r2SCAN ΔSCF run on Ti3AlC(001)/m-HfO2(001)/Ti3AlC(001) stack, Ti atom (bonded to 3 O at 2.17 to 2.39 Å, 2 Al at 2.59 to 3.01 Å and 1 Ti at 3.33 Å; 3.2 Å from the defect's centre; 1.0 Å outside the electrode's outer plane) at F on C's site (2.1 Å into the electrode from the electrode's outer plane) in a stack (remark: atoms' shifts narrowly missed their lab check; one small model of the interface; includes a wider rearrangement of the stack; the stack's own moments are left out) finished: Ti 2p3/2 BE (vs. EF, calibrated to one measured line) = 454.56 eV, Ti 2p BE shift vs. the mean BE inside the defect-free electrode = 0.38 eV
r2SCAN meta-GGA run on amorphous 1:4:1 indium-gallium-zinc oxide, O atom (bonded to 4 Ga at 1.89 to 2.20 Å), defect-free, quenched sample 7 (remark: such values missed their lab check; a learned potential made the glass) finished: ¹⁷O quadrupole coupling C_Q (eQV_zz/h) = -3.40 MHz, asymmetry parameter of the nuclear quadrupole interaction = 0.80
r2SCAN meta-GGA run on amorphous indium zinc oxide with an atomic In:Zn ratio of 1:1, nearest metal to an H on metal at an O vacancy holding one H (charge -1; with two electrons trapped on metals) (remark: such values missed their lab check; a learned potential made the glass; most sites may ionize in a larger cell; some sites aren't minima in HSE06; most sites are probably less stable than at charge +1) finished: site-averaged magnitude of the ⁶⁷Zn NMR quadrupolar coupling C_Q (12 such Zn sites) = 22.5 MHz, 12-site minimum of the magnitude of C_Q = eQV_zz/h for Zn-67 where the atom in question is Zn = 8.2 MHz, maximum magnitude of the ⁶⁷Zn quadrupolar coupling constant C_Q over 12 sites where that atom is Zn = 54.7 MHz, 1σ dispersion in the magnitude of C_Q (e²qQ/h) for ⁶⁷Zn over 12 zinc sites = 13.3 MHz
r2SCAN meta-GGA run on Au (gold) [Fm-3m, cubic], W replacing Au at the coherent twin interface with (111) twin plane finished: magnetic moment of W at the site nearest the fault plane = 1.33 Bohr magnetons, μ(W) far from the fault = 1.22 Bohr magnetons
r2SCAN+rVV10 run on Ge(100)(2×1) with two H atoms per dimer (one on each Ge), etch step (*Ge)2(*GeH)GeCl + HF(g) → (*Ge)2GeClF + *GeH2 (HF breaking the Ge-Ge dimer bond), 1.28 nm² cell (remark: not checked against measurements) finished: energy of adsorption before reaction (negative = favourable) = -0.39 eV, energy of reaction (infinitely separated reactants to product) = -0.45 eV
PBEsol + non-self-consistent spin-orbit coupling on rescaled r2SCAN geometries run on Ta2Si (ditantalum silicide) [I4/mcm, tetragonal], substrate-free layer, 1.6 nm thick, parallel to the (110) plane, 15 atomic layers, both faces Ta-terminated and cut 0.75 Å above the next Si layer, 300 K, current along [1-1-1] (remark: not checked against measurements) finished: ballistic Landauer conductance per unit width at μ − EF = -0.2 eV = 9.17 G₀/nm, ballistic Landauer conductance per unit width at μ − EF = -0.1 eV = 9.19 G₀/nm, ballistic Landauer conductance per unit width at μ − EF = +0.1 eV = 7.75 G₀/nm, ballistic Landauer conductance per unit width at μ − EF = +0.2 eV = 5.83 G₀/nm
r2SCAN meta-GGA run on amorphous indium gallium oxide with an atomic In:Ga ratio of 2:1, In atom (bonded to 6 O; 3.85 Å from the defect) at an O vacancy holding one H (charge +1; as H on metal; the missing O was bonded to 4 In; nearest metals In at 2.2 Å, In at 2.2 Å, In at 2.5 Å, In at 2.6 Å and Ga at 3.6 Å) (remark: such values missed their lab check, which had only other elements; a learned potential made the glass) finished: quadrupole coupling constant C_Q of ¹¹⁵In = -95 MHz, asymmetry parameter of the nuclear quadrupole interaction = 0.76
rev-vdW-DF2 run on Al(CH3)2 adsorbed on Al-terminated θ-CuAl2(001) precovered with 1.1 iPr-amd per nm², 1.83 nm² cell, iPr-amd: N,N'-diisopropylacetamidinate (remark: this method missed its lab check on clean surfaces) finished: formation energy relative to Al(s), CH4(g) and H2(g) = 0.77 eV